{"formula": "Fe13 Si2", "sg": "P-1, #2", "xc": "DFT-r2SCAN", "formation energy from the elements [eV/atom]": -0.12}
{"formula": "Cd2 Zn1", "sg": "Fm-3m, #225", "xc": "DFT-r2SCAN", "formation energy from the elements [eV/atom]": 0.06}
{"formula": "In2 Mg2 Se5", "sg": "P-3m1, #164", "xc": "DFT-r2SCAN", "formation energy from the elements [eV/atom]": -1.04}
{"formula": "Rh3In2S2", "sg": "R-3m", "xc": "DFT-r2SCAN", "formation energy from the elements [eV/atom]": -0.62}
{"formula": "MnSb2O4", "sg": "P42/mbc", "xc": "r2SCAN+U", "formation energy from the elements [eV/atom]": -1.67}
{"formula": "NaNi4As3", "sg": "P4/mmm", "xc": "DFT-r2SCAN", "formation energy from the elements [eV/atom]": -0.33}
{"formula": "Nd1 Rh6 Sb4", "sg": "P-6m2, #187", "xc": "r2SCAN+rVV10", "formation energy from the elements [eV/atom]": -0.66}
{"formula": "dhcp Pr", "sg": "P63/mmc, #194", "xc": "DFT-r2SCAN", "formation energy from the elements [eV/atom]": 0.00}
{"formula": "Mn1 Nd2 O6 Pd1", "sg": "P21/c, #14", "xc": "r2SCAN+U", "formation energy from the elements [eV/atom]": -2.57}
{"formula": "HfS3", "sg": "P21/m", "xc": "r2SCAN+D4", "formation energy from the elements [eV/atom]": -1.39}
{"formula": "Gd1 Mo2 O8 Tl1", "sg": "Pbcn, #60", "xc": "r2SCAN+U", "formation energy from the elements [eV/atom]": -2.33}
{"formula": "O1 Sc2 Sn2 Sr2", "sg": "I4/mmm, #139", "xc": "DFT-r2SCAN", "formation energy from the elements [eV/atom]": -1.53}
{"formula": "Ba3Fe2TiO8", "sg": "Ama2", "xc": "r2SCAN+U", "formation energy from the elements [eV/atom]": -2.71}
{"formula": "Ga1 Mn1 S4 Sc1", "sg": "Imma, #74", "xc": "DFT-r2SCAN", "formation energy from the elements [eV/atom]": -1.37}
{"formula": "Al3 Ge2 Lu3 Pt1", "sg": "P-62m, #189", "xc": "r2SCAN+rVV10", "formation energy from the elements [eV/atom]": -0.95}
{"formula": "Ag1 Cd1 Cu1 Se4 Si1", "sg": "I-4, #82", "xc": "DFT-r2SCAN", "formation energy from the elements [eV/atom]": -0.47}